Relaxed structures from a DFT study of La on Hf's site next to Ti on Hf's site in HfSiO4 (I41/amd)

They can include metastable forms and reference structures, such as a clean host or a free molecule. Learned potentials proposed many of the starting structures, and made any amorphous part.

A periodic cell (Hf28LaO120Si30Ti, charge +1, net moment 2 μB), relaxed in HSE06:
180
Lattice="9.8859 3.2953 8.9375 3.2953 -9.8859 -8.9375 -3.2953 9.8859 -8.9375" pbc="T T T"
O 0.033 1.225 -15.975
Si 0.002 0.015 -14.897
O 1.225 -3.245 -14.471
O 1.21 -0.009 -13.812
Hf 3.282 -0.01 -13.408
Si 0.015 3.301 -13.411
O 3.304 -2.103 -13.008
O 3.301 2.061 -12.976
O 0.034 2.084 -12.341
O 0.026 4.51 -12.335
Si 3.179 -3.341 -11.995
Hf -0.005 0.026 -11.916
Si 3.314 3.279 -11.905
O 2.088 -0.083 -11.487
O 4.513 -0.045 -11.519
O -2.106 6.589 -11.498
O 1.733 -3.564 -11.256
O 2.1 3.264 -10.828
O 4.523 3.312 -10.824
O 4.029 -3.265 -10.644
Hf 6.619 3.434 -10.452
Si 3.304 -6.508 -10.406
Si 3.309 -0.09 -10.413
Hf 0.009 3.291 -10.435
O 6.621 -0.836 -10.107
O 0.002 1.212 -10.02
O -0.006 5.362 -10.019
O 6.347 1.529 -9.64
O 3.31 -7.749 -9.353
O 3.317 1.15 -9.359
O 3.314 5.355 -9.358
O 3.294 -5.303 -9.294
O 3.279 -1.285 -9.289
Si -0.013 6.573 -8.95
Hf 3.257 3.253 -8.949
Si 6.548 0.112 -8.832
Ti 3.368 -3.3 -8.72
O 1.319 -3.279 -8.599
O 5.418 3.25 -8.513
O 1.209 3.273 -8.523
O 7.841 3.407 -8.517
O 5.236 -3.273 -8.312
O 1.201 0.018 -7.863
O -1.221 6.589 -7.871
O 1.21 6.575 -7.896
O 5.387 -6.607 -7.849
O 5.352 -0.07 -7.786
O 7.788 0.031 -7.821
Si -0.017 3.279 -7.457
Hf 3.305 6.574 -7.486
Hf 3.308 -6.584 -7.449
Si 6.574 -3.291 -7.359
Hf 3.263 -0.021 -7.436
Si 6.665 3.298 -7.423
O 3.304 2.059 -7.063
O 3.329 4.471 -7.064
O 3.266 -4.49 -7.02
O 3.244 -2.106 -7.011
O 9.872 2.095 -7.034
O -0.021 2.071 -6.377
O 6.636 2.077 -6.374
O -0.009 4.497 -6.395
O 6.575 4.519 -6.379
O 0.003 8.662 -6.367
O 6.59 -4.522 -6.316
O 6.58 -2.08 -6.29
Si 3.308 3.265 -5.972
Hf 0.017 6.578 -6.007
Hf 6.605 6.607 -5.972
Hf 6.594 -6.607 -5.948
Si 3.292 -3.301 -5.918
Hf 6.576 -0.01 -5.904
O 2.089 6.575 -5.641
O 4.526 6.579 -5.608
O 4.52 -6.575 -5.548
O 2.07 -0.005 -5.544
O 4.493 -0.01 -5.518
O 8.669 -0.007 -5.544
O 8.688 6.593 -5.549
O 4.511 -3.297 -4.865
O 8.692 -3.258 -4.865
O 2.081 3.236 -4.917
O 4.522 3.247 -4.902
O 8.668 3.337 -4.893
O 2.079 9.931 -4.942
O 2.086 -3.307 -4.848
Si 3.295 6.558 -4.563
Si 3.274 -0.009 -4.458
Si 9.882 0.077 -4.491
Hf 0.019 3.277 -4.48
Hf 6.588 3.314 -4.458
Hf 6.594 -3.309 -4.434
O -0.007 1.215 -4.052
O 0.088 5.359 -4.115
O 6.607 5.395 -4.069
O 6.596 7.817 -4.077
O 6.605 -5.394 -4.034
O 6.584 -1.212 -4.02
O 6.578 1.217 -4.042
O 3.255 5.312 -3.553
O 3.26 7.856 -3.595
O 9.9 -5.366 -3.41
O 3.274 -1.229 -3.392
O 9.894 -1.167 -3.415
O 3.27 1.198 -3.383
O 9.776 1.261 -3.404
Hf 3.29 9.855 -3.133
Hf 3.287 -3.307 -2.963
Hf 9.903 -3.281 -2.992
Si -0.001 0 -2.984
Si 6.547 0.008 -2.968
Hf 3.295 3.274 -2.984
Si 6.649 6.607 -2.988
O 5.383 -3.311 -2.556
O 7.817 -3.297 -2.563
O 1.207 3.334 -2.565
O 5.381 3.298 -2.577
O 7.801 3.321 -2.562
O 5.352 9.94 -2.602
O 11.971 -3.239 -2.547
O 1.198 -0.004 -1.898
O 5.35 -0.004 -1.89
O 7.757 0.002 -1.886
O 5.494 6.615 -1.874
O 7.877 6.6 -1.938
Si 6.601 -3.31 -1.49
Hf 3.278 -0.032 -1.49
Hf 9.756 0.046 -1.464
Si 6.583 3.31 -1.489
La 3.187 6.635 -1.494
Si 6.552 9.904 -1.501
O 9.889 -4.452 -1.088
O 3.279 -2.104 -1.085
O 9.856 -2.044 -1.093
O 9.879 2.09 -1.067
O 3.301 4.36 -1.106
O 3.293 1.982 -1.042
O 6.6 -2.091 -0.424
O 6.588 2.085 -0.427
O 6.581 4.513 -0.4
O 6.56 8.699 -0.412
O 6.541 11.118 -0.42
Si 9.894 -3.238 -0.005
Hf 0.02 0.029 -0.002
Hf 6.566 0.002 0.006
Si 3.301 3.209 0.009
Si 9.876 3.308 0.003
Hf 6.578 6.604 -0.001
O 2.079 -0.036 0.421
O 4.509 -0.033 0.428
O 8.724 0.017 0.426
O 8.665 6.579 0.4
O 4.513 6.631 0.555
O 8.683 -3.278 1.056
O 11.108 -3.276 1.063
O 4.509 3.259 1.095
O 8.665 3.296 1.078
Si 3.292 -0.016 1.495
Si 9.989 0.012 1.455
Hf 6.585 3.307 1.488
Hf 6.586 9.897 1.481
O 6.599 -1.215 1.871
O 6.593 1.217 1.859
O 6.602 5.379 1.93
O 6.627 7.824 1.912
O 9.959 -1.201 2.531
O 9.966 1.218 2.54
O 3.274 1.198 2.568
Si 6.595 0.007 2.925
Hf 9.88 3.292 2.975
Si 6.604 6.609 2.982
O 5.382 3.265 3.416
O 7.805 3.255 3.408
O 7.817 0.032 3.987
O 7.813 6.609 4.07
Hf 9.901 0.009 4.453
Si 6.596 3.272 4.482
O 9.889 2.086 4.875
O 6.597 2.083 5.61
O 8.667 3.312 7.026

A periodic cell (Hf28LaO120Si30Ti, net moment 1 μB), relaxed in HSE06:
180
Lattice="9.8859 3.2953 8.9375 3.2953 -9.8859 -8.9375 -3.2953 9.8859 -8.9375" pbc="T T T"
O 0.017 1.219 -15.977
Si 0.001 0.01 -14.897
O 1.222 -3.255 -14.467
O 1.211 -0.009 -13.815
Hf 3.298 -0.013 -13.401
Si 0.016 3.297 -13.409
O 3.286 -2.106 -13.001
O 3.293 2.064 -12.984
O 0.037 2.08 -12.341
O 0.031 4.507 -12.335
Si 3.16 -3.347 -11.991
Hf -0.006 0.019 -11.919
Si 3.306 3.278 -11.909
O 2.078 -0.084 -11.483
O 4.497 -0.048 -11.498
O -2.088 6.586 -11.494
O 1.711 -3.584 -11.268
O 2.1 3.271 -10.83
O 4.518 3.288 -10.835
O 4.004 -3.268 -10.637
Si 3.304 -6.516 -10.403
Si 3.294 -0.087 -10.403
Hf 0.021 3.285 -10.424
Hf 6.594 3.334 -10.425
O 6.593 -1.029 -10.049
O 0.005 1.204 -10.02
O 6.59 1.337 -9.974
O -0.001 5.358 -10.015
O 3.307 -7.757 -9.35
O 3.302 1.159 -9.357
O 3.303 5.368 -9.355
O 3.294 -5.313 -9.29
O 3.27 -1.281 -9.281
Hf 3.292 -9.867 -8.94
Si -0.001 0.004 -8.935
Si 6.589 0.11 -8.927
Hf 3.303 3.271 -8.94
Si -0.01 6.569 -8.946
Ti 3.37 -3.298 -8.717
O 1.314 -3.286 -8.596
O 1.216 3.273 -8.521
O 5.378 3.335 -8.514
O 7.811 3.347 -8.514
O 5.228 -3.297 -8.313
O 5.385 -6.617 -7.85
O 1.209 0.016 -7.862
O -1.216 6.585 -7.865
O 1.211 6.581 -7.89
O 5.377 0.031 -7.848
O 7.797 0.042 -7.847
Si -0.007 3.278 -7.457
Hf 3.305 6.582 -7.471
Hf 3.301 -6.587 -7.448
Si 6.573 -3.295 -7.368
Hf 3.289 -0.006 -7.449
Si 6.594 3.319 -7.445
O 3.305 2.071 -7.058
O 3.256 -4.492 -7.018
O 3.255 -2.103 -7.013
O 9.873 2.089 -7.03
O 3.288 4.495 -7.039
O -0.016 2.069 -6.376
O 6.601 2.1 -6.375
O -0.006 4.494 -6.39
O 6.59 4.525 -6.366
O 0.003 8.66 -6.36
O 6.582 -4.519 -6.314
O 6.571 -2.071 -6.315
Hf 6.595 -6.606 -5.951
Hf 6.578 0.014 -5.953
Si 3.297 3.277 -5.969
Hf 0.019 6.578 -6.001
Hf 6.601 6.6 -5.968
Si 3.288 -3.299 -5.919
O 8.665 -0.006 -5.552
O 2.085 6.601 -5.63
O 4.524 6.595 -5.6
O 4.518 -6.578 -5.55
O 2.078 -0.005 -5.549
O 4.5 -0.017 -5.543
O 8.688 6.591 -5.546
O 2.083 -3.304 -4.85
O 4.51 -3.301 -4.868
O 8.687 -3.266 -4.867
O 2.075 3.222 -4.908
O 4.516 3.255 -4.903
O 8.671 3.328 -4.889
O 2.076 9.937 -4.899
Si 3.286 -0.014 -4.47
Si 9.875 0.07 -4.492
Hf 0.015 3.272 -4.477
Hf 6.588 3.311 -4.472
Si 3.294 6.592 -4.549
Hf 6.594 -3.3 -4.439
O -0.004 1.211 -4.052
O 6.578 1.216 -4.053
O 0.091 5.356 -4.111
O 6.609 5.389 -4.062
O 6.609 7.809 -4.071
O 6.603 -5.39 -4.033
O 6.583 -1.211 -4.034
O 3.253 5.307 -3.577
O 3.262 7.874 -3.573
O 9.894 -5.364 -3.405
O 3.285 -1.233 -3.402
O 9.881 -1.18 -3.419
O 3.286 1.192 -3.393
O 9.769 1.253 -3.405
Hf 3.29 -3.312 -2.967
Hf 9.902 -3.315 -2.975
Si 6.545 0.006 -2.978
Hf 3.297 3.268 -2.994
Si 6.656 6.6 -2.982
Hf 3.294 9.909 -2.99
O 5.383 -3.3 -2.556
O 7.813 -3.292 -2.561
O 1.209 3.326 -2.561
O 5.382 3.285 -2.579
O 7.803 3.311 -2.56
O 5.378 9.903 -2.581
O 11.976 -3.24 -2.548
O 1.201 -0.01 -1.902
O 5.35 -0.008 -1.894
O 7.752 -0.001 -1.888
O 5.503 6.602 -1.868
O 7.888 6.595 -1.936
Si 6.598 -3.3 -1.485
Hf 3.276 -0.045 -1.494
Hf 9.748 0.032 -1.461
Si 6.584 3.299 -1.49
La 3.176 6.588 -1.509
Si 6.578 9.893 -1.49
O 9.902 -4.477 -1.089
O 3.282 -2.111 -1.084
O 9.851 -2.06 -1.086
O 9.884 2.079 -1.066
O 3.309 4.321 -1.113
O 3.289 1.954 -1.037
O 6.599 -2.083 -0.414
O 6.587 2.077 -0.423
O 6.586 4.502 -0.401
O 6.585 8.689 -0.403
O 6.573 11.111 -0.416
Si 9.891 -3.268 -0.007
Hf 6.562 0.001 0.025
Si 3.3 3.182 0.009
Hf 6.577 6.596 0.001
O 2.07 -0.045 0.425
O 4.505 -0.043 0.43
O 8.719 0.013 0.43
O 8.669 6.575 0.405
O 4.518 6.595 0.557
O 8.681 -3.287 1.06
O 11.104 -3.285 1.066
O 4.508 3.245 1.091
O 8.671 3.286 1.074
Si 3.285 -0.021 1.496
Si 9.985 0.007 1.46
Hf 6.589 3.304 1.489
Hf 6.582 9.894 1.48
O 6.598 -1.203 1.897
O 6.59 1.216 1.886
O 6.608 5.379 1.925
O 6.622 7.821 1.918
O 9.954 -1.204 2.536
O 9.963 1.216 2.54
O 3.277 1.196 2.566
Si 6.593 0.012 2.974
Hf 9.887 3.289 2.974
Si 6.603 6.604 2.985
O 5.38 3.299 3.397
O 7.807 3.286 3.391
O 7.822 0.042 4.025
O 7.812 6.601 4.072
Hf 9.885 0.001 4.462
Si 6.596 3.298 4.465
O 9.884 2.083 4.877
O 6.592 2.098 5.547
Si 9.88 3.293 5.957
O 8.672 3.318 7.034

A periodic cell (Hf28LaO120Si30Ti, charge -1), relaxed in HSE06:
180
Lattice="9.8859 3.2953 8.9375 3.2953 -9.8859 -8.9375 -3.2953 9.8859 -8.9375" pbc="T T T"
O 0.018 1.223 -15.977
Si 0.002 0.011 -14.898
O 1.198 -3.281 -14.452
O 1.212 -0.012 -13.819
Hf 3.299 -0.019 -13.403
Si 0.018 3.289 -13.407
O 3.323 -2.094 -12.991
O 3.297 2.068 -12.989
O 0.041 2.072 -12.34
O 0.038 4.503 -12.336
Si 3.15 -3.297 -11.908
Si 3.308 3.278 -11.911
O 2.079 -0.06 -11.494
O 4.499 -0.026 -11.504
O -2.086 6.587 -11.496
O 1.813 -3.29 -11.071
O 2.104 3.268 -10.828
O 4.517 3.289 -10.836
O 4.178 -3.301 -10.662
Si 3.294 -6.515 -10.411
Si 3.293 -0.077 -10.415
Hf 0.031 3.283 -10.42
Hf 6.597 3.35 -10.434
O 6.589 -1.014 -10.057
O 0.007 1.21 -10.013
O 6.589 1.352 -9.976
O -0.002 5.359 -10.009
O 3.302 -7.749 -9.351
O 3.299 1.158 -9.357
O 3.292 5.364 -9.353
O 3.277 -5.306 -9.311
O 3.276 -1.285 -9.313
Hf 3.297 -9.862 -8.939
Si 6.585 0.122 -8.934
Hf 3.306 3.269 -8.936
Si -0.013 6.569 -8.933
Ti 3.345 -3.298 -8.826
O 1.32 -3.289 -8.537
O 1.219 3.283 -8.511
O 5.377 3.338 -8.514
O 7.813 3.354 -8.514
O 5.22 -3.296 -8.325
O 5.382 -6.622 -7.854
O 1.207 0.008 -7.864
O 5.374 0.039 -7.854
O 7.795 0.046 -7.86
O -1.22 6.585 -7.851
O 1.207 6.58 -7.878
Hf 3.288 -0.022 -7.454
Hf 3.296 6.583 -7.466
Hf 3.299 -6.572 -7.448
Si 6.55 -3.297 -7.376
Si -0.004 3.29 -7.445
Si 6.594 3.323 -7.447
O 3.299 2.068 -7.055
O 3.264 -4.501 -7.029
O 3.261 -2.092 -7.027
O 9.877 2.094 -7.036
O 3.291 4.492 -7.037
O -0.016 2.078 -6.372
O 6.599 2.101 -6.38
O -0.001 4.503 -6.37
O 6.586 4.526 -6.365
O 0.001 8.659 -6.359
O 6.561 -4.523 -6.319
O 6.56 -2.072 -6.32
Hf 6.593 -6.605 -5.952
Hf -0.001 0.002 -5.962
Hf 6.58 0.011 -5.958
Si 3.292 3.274 -5.967
Hf 0 6.584 -5.951
Hf 6.598 6.604 -5.966
Si 3.289 -3.298 -5.949
O 4.518 -6.586 -5.551
O 8.655 0.004 -5.58
O 2.081 6.589 -5.617
O 4.522 6.593 -5.6
O 2.076 -0.004 -5.547
O 4.498 -0.016 -5.545
O 8.688 6.59 -5.541
O 2.085 -3.303 -4.866
O 4.503 -3.298 -4.876
O 8.663 -3.309 -4.892
O 2.07 3.234 -4.904
O 4.514 3.248 -4.904
O 8.669 3.33 -4.894
O 2.079 9.941 -4.905
Si 3.286 -0.014 -4.471
Si 9.838 0.009 -4.473
Hf 0.001 3.305 -4.463
Hf 6.589 3.307 -4.474
Si 3.295 6.591 -4.542
Hf 6.587 -3.299 -4.447
O -0.006 1.224 -4.051
O 6.581 1.215 -4.058
O 0.019 5.384 -4.057
O 6.614 5.39 -4.062
O 6.62 7.811 -4.067
O 6.593 -5.39 -4.035
O 6.583 -1.211 -4.038
O 3.276 5.303 -3.576
O 3.28 7.88 -3.577
O 9.891 -5.354 -3.406
O 3.284 -1.233 -3.402
O 9.752 -1.221 -3.429
O 3.287 1.192 -3.395
O 9.75 1.24 -3.429
Hf 3.289 -3.315 -2.976
Hf 9.882 -3.266 -2.984
Si -0.002 0.011 -2.98
Si 6.566 0.005 -2.976
Hf 3.293 3.27 -2.995
Hf 9.88 3.289 -2.983
Si 6.679 6.6 -2.983
Hf 3.294 9.913 -2.995
O 5.372 -3.301 -2.556
O 7.798 -3.306 -2.561
O 11.965 -3.237 -2.552
O 1.204 3.323 -2.563
O 5.38 3.285 -2.581
O 7.799 3.317 -2.566
O 5.381 9.908 -2.579
O 1.206 0 -1.901
O 5.357 -0.01 -1.901
O 7.76 0.012 -1.881
O 5.538 6.605 -1.861
O 7.911 6.593 -1.939
Si 6.588 -3.305 -1.485
Hf 3.289 -0.05 -1.492
Hf 9.831 0.012 -1.5
Si 6.583 3.302 -1.493
La 3.224 6.592 -1.498
Si 6.581 9.897 -1.488
O 9.894 -4.475 -1.085
O 3.277 -2.114 -1.079
O 9.874 -2.062 -1.079
O 9.866 2.087 -1.077
O 3.309 4.313 -1.116
O 3.291 1.948 -1.036
O 6.593 -2.088 -0.414
O 6.582 2.083 -0.422
O 6.589 4.505 -0.404
O 6.59 8.692 -0.401
O 6.578 11.116 -0.418
Si 9.891 -3.27 -0.004
Hf 6.596 0.001 0.01
Si 3.298 3.177 0.008
Si 9.882 3.295 -0.001
Hf 6.585 6.599 0.011
O 2.077 -0.045 0.424
O 4.516 -0.047 0.429
O 8.725 0.01 0.428
O 8.675 6.59 0.415
O 4.525 6.589 0.578
O 8.677 -3.285 1.06
O 11.1 -3.287 1.075
O 4.507 3.246 1.09
O 8.671 3.291 1.076
Si 3.296 -0.024 1.493
Si 9.972 0.009 1.471
Hf 6.59 3.301 1.487
Hf 6.58 9.896 1.493
O 6.605 -1.206 1.9
O 6.599 1.217 1.883
O 6.622 5.375 1.918
O 6.613 7.816 1.917
O 9.931 -1.201 2.553
O 3.283 1.196 2.561
O 9.942 1.22 2.555
Si 6.598 0.013 2.971
Si 6.591 6.596 2.982
O 5.381 3.304 3.394
O 7.807 3.294 3.391
O 7.822 0.048 4.028
O 7.799 6.609 4.068
Hf 9.888 0.007 4.462
Si 6.594 3.311 4.465
O 9.888 2.093 4.882
O 6.594 2.106 5.543
O 8.676 3.327 7.036

A periodic cell (Hf28LaO120Si30Ti, charge +1, net moment 2 μB), relaxed in DD-r2SCAN (26.9% exact exchange):
180
Lattice="9.8282 3.2761 8.9057 3.2761 -9.8282 -8.9057 -3.2761 9.8282 -8.9057" pbc="T T T"
O 0.025 1.218 -15.911
Si -0.002 0.012 -14.842
O 1.216 -3.238 -14.408
O 1.202 -0.01 -13.765
Hf 3.26 -0.006 -13.362
Si 0.015 3.279 -13.359
O 3.295 -2.085 -12.96
O 3.279 2.048 -12.925
O 0.036 2.068 -12.299
O 0.028 4.483 -12.292
Si 3.194 -3.315 -11.957
Hf -0.007 0.021 -11.871
Si 3.291 3.26 -11.861
O 4.489 -0.046 -11.471
O -2.095 6.549 -11.45
O 2.075 -0.085 -11.441
O 1.764 -3.525 -11.18
O 2.089 3.243 -10.789
O 4.498 3.292 -10.794
O 4.015 -3.241 -10.603
Si 3.281 -6.466 -10.365
Si 3.29 -0.092 -10.374
Hf 0.014 3.269 -10.392
Hf 6.571 3.429 -10.409
O 6.591 -0.829 -10.073
O 0.001 1.204 -9.978
O -0.008 5.327 -9.976
O 6.31 1.493 -9.622
O 3.284 -7.702 -9.321
O 3.272 -5.264 -9.262
O 3.256 -1.283 -9.257
O 3.3 1.143 -9.326
O 3.293 5.323 -9.326
Hf 3.287 -9.799 -8.906
Hf 3.254 3.236 -8.912
Si -0.015 6.534 -8.917
Si 6.511 0.085 -8.79
Ti 3.343 -3.279 -8.68
O 1.311 -3.261 -8.565
O 5.38 3.233 -8.49
O 1.207 3.25 -8.485
O 7.785 3.378 -8.483
O 5.205 -3.25 -8.274
O 1.202 6.538 -7.871
O 5.35 -6.568 -7.824
O 5.316 -0.076 -7.762
O 1.193 0.017 -7.837
O 7.744 0.026 -7.792
O -1.217 6.55 -7.844
Hf 3.283 6.533 -7.457
Hf 3.286 -6.546 -7.418
Hf 3.239 -0.019 -7.406
Si -0.014 3.259 -7.428
Si 6.601 3.283 -7.402
Si 6.536 -3.271 -7.328
O 3.244 -4.464 -6.988
O 3.22 -2.093 -6.979
O 3.287 2.045 -7.03
O 9.812 2.08 -7.004
O 3.301 4.449 -7.027
O -0.024 2.057 -6.354
O 6.583 2.064 -6.358
O -0.009 4.471 -6.373
O 6.535 4.494 -6.355
O 6.549 -4.497 -6.295
O 6.541 -2.065 -6.268
O -0.004 8.61 -6.347
Hf 0.012 6.539 -5.988
Hf 6.554 -6.567 -5.925
Si 3.271 -3.282 -5.892
Hf 6.536 -0.006 -5.876
Si 3.284 3.246 -5.948
Hf 6.565 6.566 -5.948
O 2.071 6.536 -5.616
O 4.499 6.539 -5.583
O 4.493 -6.539 -5.523
O 2.052 -0.004 -5.519
O 4.464 -0.011 -5.493
O 8.614 -0.001 -5.52
O 8.634 6.554 -5.521
O 8.634 -3.245 -4.855
O 2.063 3.212 -4.899
O 4.493 3.228 -4.885
O 8.614 3.31 -4.875
O 2.062 9.876 -4.929
O 2.07 -3.29 -4.831
O 4.485 -3.277 -4.849
Si 9.816 0.056 -4.466
Hf 0.015 3.255 -4.46
Si 3.273 6.517 -4.548
Hf 6.555 -3.289 -4.416
Si 3.251 -0.011 -4.44
Hf 6.547 3.296 -4.444
O 0.087 5.328 -4.093
O 6.557 7.773 -4.057
O 6.561 -5.36 -4.014
O 6.541 -1.206 -3.999
O -0.013 1.209 -4.03
O 6.536 1.213 -4.022
O 6.57 5.361 -4.048
O 3.238 7.81 -3.589
O 3.23 5.277 -3.545
O 9.839 -5.328 -3.397
O 3.249 -1.225 -3.382
O 9.822 -1.164 -3.392
O 3.247 1.19 -3.372
O 9.734 1.245 -3.389
Hf 3.27 9.799 -3.129
Hf 9.84 -3.243 -2.982
Si 6.501 0.01 -2.955
Hf 3.274 3.252 -2.971
Si 6.614 6.568 -2.976
Hf 3.265 -3.29 -2.949
O 5.346 3.279 -2.564
O 5.317 9.884 -2.59
O 5.346 -3.291 -2.54
O 7.77 -3.277 -2.548
O 11.898 -3.21 -2.532
O 1.199 3.316 -2.548
O 7.756 3.298 -2.547
O 1.186 -0.004 -1.893
O 5.31 -0.004 -1.885
O 7.704 0.008 -1.88
O 5.466 6.577 -1.868
O 7.837 6.562 -1.934
Si 6.559 -3.289 -1.482
Hf 3.252 -0.035 -1.482
Hf 9.688 0.041 -1.463
Si 6.543 3.29 -1.482
La 3.172 6.595 -1.485
Si 6.511 9.846 -1.493
O 9.832 -4.417 -1.081
O 3.255 -2.092 -1.075
O 9.801 -2.023 -1.075
O 9.82 2.073 -1.058
O 3.284 4.332 -1.097
O 3.271 1.967 -1.031
O 6.559 -2.076 -0.425
O 6.545 2.072 -0.428
O 6.543 4.488 -0.4
O 6.519 8.647 -0.412
O 6.497 11.055 -0.42
Si 9.836 -3.215 0
Hf 6.523 0.003 0.007
Si 3.28 3.188 0.012
Si 9.816 3.286 0.005
Hf 6.543 6.566 0.001
O 2.059 -0.036 0.425
O 4.479 -0.034 0.432
O 8.668 0.018 0.427
O 8.615 6.54 0.405
O 4.491 6.594 0.564
O 8.629 -3.259 1.051
O 11.043 -3.256 1.06
O 4.482 3.239 1.091
O 8.61 3.273 1.072
Si 9.927 0.012 1.449
Si 3.267 -0.016 1.49
Hf 6.544 3.288 1.486
Hf 6.547 9.839 1.482
O 6.558 -1.211 1.87
O 6.552 1.211 1.856
O 6.566 5.345 1.929
O 6.588 7.779 1.911
O 9.899 -1.195 2.518
O 9.907 1.212 2.527
O 3.251 1.193 2.556
Si 6.553 0.007 2.913
Hf 9.817 3.272 2.967
Si 6.563 6.569 2.974
O 5.346 3.246 3.412
O 7.757 3.235 3.404
O 7.771 0.034 3.968
O 7.766 6.575 4.054
Hf 9.842 0.009 4.438
Si 6.554 3.257 4.472
O 9.827 2.072 4.863
O 6.554 2.072 5.593
Si 9.821 3.275 5.935
O 8.609 3.291 7.001

A periodic cell (Hf28LaO120Si30Ti, net moment 1 μB), relaxed in DD-r2SCAN (26.9% exact exchange):
180
Lattice="9.8282 3.2761 8.9057 3.2761 -9.8282 -8.9057 -3.2761 9.8282 -8.9057" pbc="T T T"
O 0.016 1.214 -15.913
Si 0.001 0.008 -14.842
O 1.214 -3.248 -14.405
O 1.207 -0.01 -13.768
Hf 3.279 -0.007 -13.354
Si 0.017 3.276 -13.359
O 3.276 -2.088 -12.955
O 3.274 2.053 -12.932
O 0.039 2.064 -12.3
O 0.032 4.481 -12.294
Si 3.178 -3.319 -11.955
Hf -0.005 0.014 -11.876
Si 3.287 3.261 -11.865
O 4.472 -0.048 -11.451
O 2.066 -0.086 -11.438
O -2.075 6.547 -11.448
O 1.745 -3.549 -11.19
O 2.086 3.252 -10.793
O 4.492 3.271 -10.799
O 3.991 -3.241 -10.598
Si 3.284 -6.473 -10.364
Si 3.275 -0.087 -10.364
Hf 0.023 3.264 -10.386
Hf 6.555 3.323 -10.39
O 6.558 -1.017 -10.01
O 0.006 1.196 -9.98
O -0.002 5.324 -9.974
O 6.549 1.336 -9.933
O 3.286 -7.708 -9.319
O 3.273 -5.273 -9.26
O 3.283 1.153 -9.327
O 3.282 5.335 -9.324
O 3.249 -1.277 -9.249
Hf 3.271 -9.808 -8.908
Si -0.001 0.001 -8.903
Si 6.55 0.115 -8.894
Hf 3.284 3.252 -8.907
Si -0.012 6.53 -8.914
Ti 3.345 -3.277 -8.679
O 1.307 -3.267 -8.564
O 1.211 3.253 -8.485
O 5.344 3.32 -8.479
O 7.767 3.331 -8.479
O 5.197 -3.276 -8.276
O 1.203 6.543 -7.866
O 5.351 -6.576 -7.826
O 1.204 0.015 -7.837
O 5.343 0.032 -7.823
O 7.752 0.046 -7.822
O -1.212 6.547 -7.839
Hf 3.282 -6.548 -7.418
Hf 3.269 -0.005 -7.42
Si -0.007 3.258 -7.429
Si 6.555 3.303 -7.418
Hf 3.285 6.545 -7.443
Si 6.535 -3.274 -7.34
O 3.234 -4.466 -6.986
O 3.233 -2.089 -6.981
O 3.286 2.058 -7.028
O 9.818 2.075 -7.001
O 3.267 4.471 -7.008
O -0.017 2.056 -6.355
O 6.561 2.087 -6.357
O -0.005 4.469 -6.371
O 6.542 -4.493 -6.294
O 6.533 -2.056 -6.295
O 6.553 4.501 -6.344
O -0.001 8.609 -6.342
Hf 0.014 6.54 -5.984
Hf 6.557 -6.565 -5.929
Si 3.268 -3.28 -5.895
Hf 6.54 0.014 -5.932
Si 3.276 3.258 -5.946
Hf 6.563 6.562 -5.945
O 2.069 6.564 -5.606
O 4.498 6.557 -5.576
O 4.493 -6.54 -5.525
O 2.063 -0.004 -5.524
O 4.474 -0.017 -5.518
O 8.611 -0.003 -5.529
O 8.636 6.552 -5.519
O 4.485 -3.281 -4.853
O 8.631 -3.252 -4.858
O 2.059 3.202 -4.893
O 4.49 3.236 -4.888
O 8.62 3.303 -4.872
O 2.061 9.884 -4.886
O 2.069 -3.286 -4.834
Si 3.265 -0.014 -4.453
Si 9.811 0.046 -4.468
Hf 0.013 3.252 -4.459
Hf 6.55 3.292 -4.455
Si 3.273 6.555 -4.534
Hf 6.557 -3.28 -4.422
O 0.093 5.326 -4.091
O 6.571 7.766 -4.053
O 6.562 -5.355 -4.014
O 6.541 -1.205 -4.015
O -0.006 1.206 -4.033
O 6.537 1.211 -4.035
O 6.572 5.356 -4.043
O 3.231 5.275 -3.57
O 3.239 7.833 -3.567
O 9.837 -5.324 -3.397
O 3.263 -1.228 -3.393
O 9.814 -1.177 -3.395
O 3.265 1.186 -3.383
O 9.729 1.236 -3.392
Hf 3.27 -3.294 -2.955
Hf 9.841 -3.276 -2.966
Si 6.502 0.007 -2.968
Hf 3.278 3.248 -2.982
Si 6.62 6.563 -2.971
Hf 3.275 9.857 -2.978
O 5.349 3.266 -2.566
O 5.345 9.848 -2.568
O 5.348 -3.28 -2.54
O 7.767 -3.271 -2.546
O 11.904 -3.212 -2.534
O 1.203 3.31 -2.545
O 7.759 3.288 -2.546
O 1.194 -0.009 -1.899
O 5.313 -0.008 -1.89
O 7.701 0.004 -1.883
O 5.475 6.566 -1.864
O 7.846 6.557 -1.933
Si 6.558 -3.28 -1.478
Hf 3.254 -0.047 -1.487
Hf 9.682 0.025 -1.462
Si 6.545 3.28 -1.484
La 3.162 6.552 -1.5
Si 6.539 9.837 -1.483
O 9.844 -4.447 -1.081
O 3.26 -2.098 -1.076
O 9.796 -2.042 -1.07
O 9.827 2.062 -1.059
O 3.294 4.294 -1.106
O 3.268 1.941 -1.028
O 6.559 -2.068 -0.416
O 6.546 2.064 -0.425
O 6.548 4.478 -0.403
O 6.546 8.638 -0.403
O 6.534 11.05 -0.418
Si 9.834 -3.249 -0.004
Hf 6.522 0.002 0.026
Si 3.281 3.163 0.01
Hf 6.54 6.559 0.003
O 2.055 -0.044 0.427
O 4.478 -0.042 0.434
O 8.665 0.013 0.43
O 8.618 6.536 0.408
O 4.497 6.556 0.564
O 8.628 -3.268 1.055
O 11.042 -3.266 1.062
O 4.483 3.225 1.086
O 8.619 3.265 1.065
Si 3.263 -0.02 1.491
Si 9.925 0.007 1.452
Hf 6.55 3.286 1.484
Hf 6.541 9.837 1.479
O 6.559 -1.197 1.896
O 6.551 1.212 1.883
O 6.574 5.346 1.923
O 6.582 7.777 1.915
O 9.895 -1.198 2.521
O 9.905 1.21 2.525
O 3.256 1.193 2.553
Si 6.554 0.013 2.964
Hf 9.827 3.27 2.963
Si 6.562 6.566 2.975
O 5.347 3.282 3.39
O 7.763 3.269 3.383
O 7.777 0.045 4.007
O 7.766 6.569 4.054
Hf 9.827 0.002 4.447
Si 6.557 3.285 4.45
O 9.825 2.07 4.864
O 6.553 2.089 5.525
Si 9.821 3.274 5.937
O 8.619 3.3 7.006
